Q: What does r²SCAN give for tetragonal Zn3Hg2Ti4 (I4/mmm)?
A: The volume is 17 Å^3/atom.

Task: estimate the r2SCAN+rVV10 result for Cu2CdSiSe4 (P-42m).
Answer: volume 22 Å^3/atom

Q: What does r²SCAN give for EuThSe2 (R-3m)?
A: The volume is 27 Å^3/atom.

Task: estimate the r2SCAN+rVV10 result for tetragonal AlGa2Nb (I-4m2).
Answer: volume 16 Å^3/atom